* MnCo (space group No. 67): r2SCAN nearest-neighbour Co–Co distance 2.39 Å, closest Mn–Co contact distance 2.48 Å
* Sr3Al2ZrO8 (space group No. 164): r2SCAN Al 3p orbital occupancy per atom 0.7, VBM-referenced center of mass of the occupied Al 3p partial DOS -3.03 eV, Zr 4d orbital occupancy per atom 1.9, VBM-referenced center of mass of the occupied Zr 4d partial DOS -3.82 eV, O 2p orbital occupancy per atom 5.2, VBM-referenced center of mass of the occupied O 2p partial DOS -2.28 eV
* Zr2Pt4Al3 (space group No. 64): r2SCAN abs. cross section per particle volume (small sphere in water, 400–700 nm) 15 μm²/μm³, abs. cross section per particle volume (small sphere in water, 700–1350 nm) 4.5 μm²/μm³
* Ti2Pd5Cu (space group No. 139): r2SCAN real part of the dielectric function at 633 nm 1.5, imaginary part of the dielectric function at 633 nm 48